Calculated properties

[r2SCAN+rVV10] CuZn2GaO4 (space group Pmn2_1), partner: Pt(111): work of adhesion to Pt(111) by r2SCAN+rVV10 = 1.65 J/m², wetting ratio with Pt(111) by r2SCAN+rVV10 = 0.39, energy of the interface with Pt(111) by r2SCAN+rVV10 = 1.41 J/m²
[r2SCAN+rVV10] Zn2MnO3 (space group Cmc2_1), partner: Pt(111), face: (1 1 0): work of adhesion to Pt(111) by r2SCAN+rVV10 = 2.11 J/m²